Simulation summary

At the PET-MAD-S 1.6 (machine-learned potential) level, Sc2HfN2 [R-3m] shows a formation enthalpy of -1.66 eV/atom.
At the DFT-PBEsol level, Ti4GaC2S [P-6m2, no. 187] shows a formation enthalpy of -1.12 eV/atom.